amorphous InGaZnO4 of low density (4.75 g/cm³), O atom (bonded to 3 In and 1 Ga; 3.29 Å from the defect) at an O vacancy (charge +2; the missing O was bonded to 1 In, 1 Ga and 1 Zn; nearest metals Zn at 2.3 Å, In at 3.3 Å, Ga at 3.3 Å and In at 3.6 Å) by LAK on r²SCAN geometries (remark: such values missed their lab check; a learned potential made the glass) => NQCC C_Q for ¹⁷O -3.77 MHz